First-principles data

* unimolecular gas-phase decomposition of W(CO)4(PF3) to W(CO)4 + PF3: B2GP-PLYP-D3(BJ)//ωB97X-D3(BJ) (remark: not checked against measurements) BDE at 0 K 1.93 eV
* the gas-phase dissociation MgCl(NH2) → Mg(NH2) + Cl: r2SCAN-D4//ωB97X-D3(BJ) (remark: not checked against measurements) BDE at 0 K 4.79 eV
* the gas-phase dissociation nOctSH → CH3CH2CH2CH2CH2CH2CH2CHSH + H, parent molecule: 1-octanethiol: B2GP-PLYP-D3(BJ)//ωB97X-D3(BJ) (remark: not checked against measurements) BDE at 0 K 3.88 eV
* gas-phase dissociation SiH2(OSiMe3) → SiH2 + OSiMe3: PBE0-D3(BJ)//ωB97X-D3(BJ) (remark: not checked against measurements) BDE at 0 K 4.54 eV
* unimolecular gas-phase decomposition of Ru(OH)3 to Ru(OH)2 + OH: PBE0-D3(BJ)//ωB97X-D3(BJ) (remark: not checked against measurements) BDE at 0 K 2.97 eV
* gas-phase dissociation AlH(OEt) → Al(OEt) + H: ωB97M-V//ωB97X-D3(BJ) (remark: not checked against measurements) BDE at 0 K 1.29 eV
* gas-phase dissociation GaMe2Br → GaMe2 + Br: B2GP-PLYP-D3(BJ)//ωB97X-D3(BJ) (remark: not checked against measurements) BDE at 0 K 4.13 eV
* bond scission in a free W(NH3) molecule yielding W and NH3: B2GP-PLYP-D3(BJ)//ωB97X-D3(BJ) (remark: not checked against measurements; a ground state's spin is unsure) BDE at 0 K 1.20 eV
* splitting of a free WO2I molecule into neutral WO2 and I fragments: r2SCAN-D4//ωB97X-D3(BJ) (remark: not checked against measurements) BDE at 0 K 3.57 eV
* gas-phase dissociation SnMe3(dmp) → SnMe2(dmp) + CH3, dmp: 3-dimethylaminopropyl: ωB97M-V//ωB97X-D3(BJ) (remark: not checked against measurements) BDE at 0 K 2.94 eV
* gas-phase dissociation BMeEt → BEt + CH3: ωB97M-V//ωB97X-D3(BJ) (remark: not checked against measurements) BDE at 0 K 3.18 eV
* splitting of a free WF3Cl molecule into neutral WF2Cl and F fragments: r2SCAN-D4//ωB97X-D3(BJ) (remark: not checked against measurements; a ground state's spin is unsure) BDE at 0 K 5.31 eV